1. Ga2SnTe [#122]: HSE06+D3 energy of formation -0.2 eV per atom
2. Zr16In8N7F [P-3m1], no spin: r²SCAN energy of formation -1.2 eV per atom
3. Ca3Al2TiSi3O13F2 [#2]: r²SCAN energy of formation -3.4 eV per atom
4. Sr8Cu7MgF32 [#71]: r2SCAN+U energy of formation -3.2 eV per atom
5. ZrCoBC [#129]: r²SCAN energy of formation -0.6 eV per atom
6. PdAsS [P213]: r2SCAN+rVV10 energy of formation -0.4 eV per atom
7. ZnWN2 [#186]: HSE06+D3 energy of formation -0.4 eV per atom
8. ScZr4Te8 [R-3m]: r2SCAN+rVV10 energy of formation -1.1 eV per atom
9. Ge5Te6 [#166]: r²SCAN energy of formation 0.0 eV per atom
10. Zr5CrSb2 [#140]: GGA-PBEsol energy of formation -0.5 eV per atom
11. TlBi16Sc15O48 [#146]: r²SCAN energy of formation -2.4 eV per atom
12. Mn5Co3 [#65]: OFR2 energy of formation -0.1 eV per atom
13. MgTi3O6 [R-3]: r2SCAN+U energy of formation -3.1 eV per atom
14. Gd8Lu7VO24 [#2]: r²SCAN energy of formation -3.7 eV per atom
15. TaN2 [#54]: r²SCAN energy of formation -0.3 eV per atom
16. Zn4Al [#166]: r²SCAN energy of formation 0.0 eV per atom